Simulation summary

Formula & Space group & Method & Volume [Å³ per atom] \\
\hline
BaCaCu & I4mm, No. 107 & GGA-PBEsol & 31.7 \\